crystal	space group	theory	enthalpy of formation [eV per atom]	measured
Sc2Mn3Co	C2/m	r2SCAN	-0.16	-
Cs₅Y₆CuSe₁₂	P6̄2m, #189	r2SCAN+rVV10	-1.91	-
Hf₂Ge₂AsTe	P4mm, #99	r2SCAN	-0.71	-
PrIF2	R-3m	r2SCAN+rVV10	-3.58	-
Mg3Zn15Ge2F40	P-1	HSE06	-2.61	-
zinc metatitanate (ZnTiO₃)	C2/m, #12	HSE06	-2.49	ZnTiO3 (R-3): formation enthalpy -309.1 kcal/mol (298 K)
Ti₄Nb₂ZnSb	Pmmm, #47	r2SCAN+rVV10	-0.23	-
Ni₄OF₆	P4/mbm, #127	r2SCAN+U	-2.04	-
Li₃Ag₁₄HBr₁₈	P31m, #157	r2SCAN+D4	-0.58	-
cubic rubidium niobate	-	r2SCAN+rVV10	-2.75	-
NiHf₈Si₄Te₈	R3̄m, #166	r2SCAN	-0.77	-
Li₂Mo₃S₄	P1̄, #2	r2SCAN	-1.08	-
Heusler Co₂ZrSn	-	r2SCAN	-0.39	-
Li₂Pt₃	P4₃32, #212	r2SCAN	-0.51	-
NaTiSiSb	P4/nmm	r2SCAN+rVV10	-0.43	-
ZnMoTeO₆	P2₁2₁2, #18	r2SCAN	-1.67	-
Sr₂CrRuO₈	I4̄m2, #119	r2SCAN	-2.16	-
MgAg₃	I4/mmm, #139	r2SCAN	-0.13	-
InSbSe	P3m1, #156	r2SCAN+rVV10	-0.41	-
CsNb₃O₈	C2/m, #12	HSE06	-2.70	-
Ag₃GeO₄	P4̄3n, #218	r2SCAN	-0.76	-
CrTi₂O₆	P4₂/mnm, #136	r2SCAN	-2.89	-
trisodium arsenide (Na₃As)	Cmcm, #63	r2SCAN+rVV10	-0.41	Na3As (P63/mmc): formation enthalpy -205 kJ/mol (single crystal, 298.15 K)
YTa₃O₉	P2₁/m, #11	r2SCAN	-3.31	-
YWN₃	Pna2₁, #33	r2SCAN	-1.19	-
lead nickelate (PbNiO₃)	Pnma, #62	HSE06	-1.01	-
Sc₃Hf₁₁C₁₃	R3m, #160	r2SCAN	-0.99	-
Sb₄Se₃	R3̄m, #166	r2SCAN+rVV10	-0.18	-
Cs₁₆Ag₇In₈RhCl₄₈	Fm3̄m, #225	HSEsol	-1.54	-
V₄Mo₂N₇	P6₃mc, #186	r2SCAN	-0.97	-
KCu₃Zr₂O₆	C2/m, #12	HSEsol	-2.19	-
copper(II) metaborate (CuB₂O₄)	Pccn, #56	r2SCAN	-1.99	-